orthorhombic Ce₃FeC₃ [Cmcm] / r²SCAN / mean atomic volume: 16.4 Å3/atom
monoclinic KAgBi₂O₄ [C2/m] / G0W0@r2SCAN / computed Eg (G0W0): 3.22 eV
monoclinic MgCd₁₆Be₇O₂₄ [Pm] / r2SCANh / E_form: -1.74 eV/atom
CeTmRu [Pnma], (011) surface / r²SCAN / surface formation energy: 1.23 J m-2
Fe3Ni13 [Im-3m] / r²SCAN / net magnetic moment μ: 1.16 Bohr magnetons per atom
SrMg5Al2 [Immm], (001) surface / r²SCAN / surface formation energy: 0.79 J m-2
orthorhombic ScMnSi [Pnma] / r²SCAN / lowest energy change on exchanging the positions of two dissimilar atoms: 1.98 eV
orthorhombic La₂Sc₂O₅ [Imma], Bᵢ / r²SCAN / volume occupied by a single inserted B atom: 23.2 Å^3 / total magnetic moment of the cell with one extra B atom relative to the pristine cell: 3 μB
hexagonal HfCu₂ (112̄2) [P6/mmm] / r²SCAN / surface formation energy: 1.91 J m-2
tetragonal Hf₄NiGa [P4/mcc] / r²SCAN / shear modulus G: 23 GPa / Young's modulus E: 66 GPa
cubic FeBe₃ [Pm3̄m] / r²SCAN / shear modulus G: 115 GPa / Young's modulus E: 276 GPa
tetragonal BeGeAs₂ [I4̄2d] / derived from a search for surface states (r2SCAN) (remark: may differ on a face or cut of like energy) / surface-to-bulk band gap ratio (semilocal DFT): 49 %
Tl2HgTe2 [Pbam] / r2SCANh / net magnetic moment μ: 0.00 Bohr magnetons per atom
tetragonal Rb₂SiTe₅ [I4/mcm] / an optimally tuned hybrid with spin-orbit coupling / computed band gap: 1.14 eV
orthorhombic SrAg₂GeS₄ [I222] / HSE / computed direct gap Eg^dir: 1.66 eV / computed SOC-corrected band gap: 1.41 eV; vs expt.: SrAg2GeS4 (tetragonal): band gap = 1.73 eV
orthorhombic NbMo₃B₄ [Amm2] / r²SCAN / E_form: -0.60 eV/atom